DFT-r2SCAN gives the Vac_La^{×} defect in rock-salt LaAs (#225) (32-atom supercell, La-rich conditions) a defect formation energy of 7.3 eV.